Calculated properties

r2SCAN+rVV10 predicts that the AgGaTe3Zn (010) surface (Cm, monoclinic) has a surface energy per unit area of 0.38 J/m2.
r2SCAN+rVV10 gives the AlO3Y (11-20) surface (P6_3cm, hexagonal) a surface energy per unit area of 1.04 J/m2.